Simulation summary

Task: estimate the GFN1-xTB (tight binding) result for ordered Hf0.25Ti0.75O2 (space group Cmmm) (-3% biaxial strain in the (100) plane).
Answer: hole conductivity effective mass (directional harmonic mean) 0.828 m_e, E_strain 19.68 meV/atom and direction-averaged in-plane stress σ_ip (positive for tension) -11.72 GPa

Q: What does PBEsol give for a sheet of SnCdBi4Te8 (remark: doubtful: the gap is so narrow that the bands may be inverted)?
A: The hole conductivity effective mass (directional harmonic mean) is 0.602 m_e.

Q: What does PBE give for ordered Ba0.5Sr0.5HfO3 (space group P4/mmm) (remark: doubtful)?
A: The hole conductivity effective mass (directional harmonic mean) is 1.162 m_e.

Q: What does WC give for tin carbide (space group P63mc) (+1.5% uniaxial strain along [1-100])?
A: The hole conductivity effective mass (directional harmonic mean) is 0.189 m_e, the E_strain is 2.492 meV/atom and the applied uniaxial stress (σ > 0 for tension) is 3.239 GPa.

Task: estimate the PBE result for Ga6Al2NP7 (space group Pm) (+1.6% biaxial strain in the (100) plane, other dimensions held).
Answer: hole conductivity effective mass (directional harmonic mean) 0.216 m_e, E_strain 5.654 meV/atom and direction-averaged in-plane stress σ_ip (positive for tension) 3.069 GPa

Q: What does LDA give for magnesium orthotitanate (space group P4122) (-4.5% biaxial strain in the (001) plane, other dimensions held)?
A: The hole conductivity effective mass (directional harmonic mean) is 1.747 m_e, the E_strain is 53.35 meV/atom and the direction-averaged in-plane stress σ_ip (positive for tension) is -19.79 GPa.

Task: estimate the PBEsol result for spinel cadmium aluminate (space group Fd-3m) (+0.8% uniaxial strain along [001]) (remark: doubtful).
Answer: hole conductivity effective mass (directional harmonic mean) 1.009 m_e

Task: estimate the r²SCAN+rVV10 result for a two-dimensional crystal of SnSSe.
Answer: hole conductivity effective mass (directional harmonic mean) 0.373 m_e

Q: What does LDA give for PbO (space group Cmc21) (on the lattice of SnO)?
A: The hole conductivity effective mass (directional harmonic mean) is 1.177 m_e.

Q: What does LDA give for ordered Mg0.5Zn0.5Cl2 (space group P-4m2) (-1% uniaxial strain along [110]) (remark: doubtful)?
A: The hole conductivity effective mass (directional harmonic mean) is 1.601 m_e.

Task: estimate the r²SCAN result for Y2HfGeO7 (space group Cm) (at 2.5 GPa) (remark: doubtful).
Answer: hole conductivity effective mass (directional harmonic mean) 8.959 m_e

Q: What does PBEsol give for TaVO5 (space group Pnma) (-3.6% biaxial strain in the (001) plane, other dimensions held) (remark: doubtful)?
A: The hole conductivity effective mass (directional harmonic mean) is 1.783 m_e.